Calculations on Ni₅O₈ (space group No. 216) with PBEsol yield a formation energy of -0.81 eV/atom.

With r2SCAN+D3(BJ), we obtain for C₅H₈Se₃ (space group No. 15) (same cell size and shape as C₅H₈Te₃) (remark: doubtful) a hole mass (harmonic mean over directions) of 2.950 m_e.

Calculations on CoAu₂Pd (space group No. 123) with PBEsol yield a volume of 14.8 Å³/atom.

Calculations on AsSeI (space group No. 12) with LDA yield a calculated smallest direct gap of 1.060 eV.

Calculations on Co₂CuPtIr₂Si₆ (space group No. 6) with MACE-MPA-0 (machine-learned potential) (remark: without LO-TO splitting) yield a highest zone-center phonon of 454 cm-1.

Calculations on CrPd₂PtNi₄ (space group No. 123) with PBEsol (remark: not the ground state) yield a lowest optical phonon at the zone centre (negative if imaginary) of 109.4 cm⁻¹.

With HSE06, we obtain for C₈H₃₂B₆CrO₂ (space group No. 14) (under 3 GPa pressure) (remark: not the ground state; doubtful: the run may have ended in a false, metastable or unconverged electronic or spin state) a calculated band gap of 3.38 eV.

Calculations on ZrTaReMoS₈ (space group No. 25) with rVV10 yield a formation energy of -1.05 eV/atom.